Calculated properties

AgSnSb (silver tin antimonide) in F-43m, #216; HSE06; formation enthalpy 0.09 eV/atom
intermetallic La2Co2Al in Immm, #71; r2SCAN+rVV10 (remark: doubtful: it includes the strain energy of another functional's geometry); formation enthalpy -0.13 eV/atom